Simulation summary

compound & symmetry & system & method & remark & result \\
\hline
Al$_{7}$BN$_{8}$ & Cm, no. 8 & oxygen interstitial ($\mathrm{O_{i}}$), alloy with an ordered atomic arrangement & DD-RSH-CAM & a lower state may be missing; a charge may not be stable; the guest may have taken a host atom's site; this method missed its lab check & highest stable charge 4 e \\
4H-SiC & - & copper atom occupying a silicon lattice site ($\mathrm{Cu_{Si}}$), substitutional site 2b, coordination number 4 with C ligands, mean bond length at the site 1.89 Å & r2SCAN with HSE06 band edges & a further charge may be stable; this method missed its lab check & highest stable charge 0.00 e; lowest stable charge -3 e \\
h-BN & P6$_{3}$/mmc, no. 194 & germanium atom occupying a boron lattice site ($\mathrm{Ge_{B}}$) & r2SCAN+rVV10 with HSE06 band edges & this method missed its lab check & highest stable charge 1 e; lowest stable charge -1 e \\
HfZrO$_{4}$ & P-1, no. 2 & erbium atom occupying a hafnium lattice site ($\mathrm{Er_{Hf}}$), alloy with an ordered atomic arrangement & r2SCAN with HSE06 band edges & this method missed its lab check & highest stable charge 1 e; lowest stable charge -1 e \\
zinc-blende GaAs & F-43m & Sn on Ga's site & DD-RSH-CAM & this method missed its lab check & highest stable charge 1 e; lowest stable charge 0.00 e \\
wurtzite CdSe & P6$_{3}$mc, no. 186 & yttrium atom occupying a cadmium lattice site ($\mathrm{Y_{Cd}}$) & r2SCAN+rVV10 with HSE06 band edges & a further charge may be stable; this method missed its lab check & highest stable charge 1 e; lowest stable charge 0.00 e \\
γ-InSe & R3m & interstitial F & r2SCAN+rVV10 with HSE06 band edges & a lower state may be missing & highest stable charge 0.00 e; lowest stable charge -1 e \\
cubic SrTiO$_{3}$ & Pm-3m, no. 221 & arsenic atom occupying a strontium lattice site ($\mathrm{As_{Sr}}$) & DD-RSH-CAM & a further charge may be stable & highest stable charge 1 e; lowest stable charge 0.00 e \\
AlSb & - & silicon atom occupying an aluminum lattice site ($\mathrm{Si_{Al}}$) & DD-RSH-CAM & this method missed its lab check & highest stable charge 1 e; lowest stable charge -1 e \\
In$_{3}$AlAs$_{4}$ & P-43m, no. 215 & cobalt atom occupying an indium lattice site ($\mathrm{Co_{In}}$), alloy with an ordered atomic arrangement & r2SCAN+rVV10 with HSE06 band edges & this method missed its lab check & highest stable charge 0.00 e; lowest stable charge -1 e \\
ZrO$_{2}$ & Pca2$_{1}$, no. 29 & vanadium atom occupying a zirconium lattice site & HSE06 & this method missed its lab check & highest stable charge 1 e; lowest stable charge -2 e \\
anatase TiO2 & I41/amd & Ru on Ti's site & r2SCAN with HSE06 band edges & a further charge may be stable & highest stable charge 4 e \\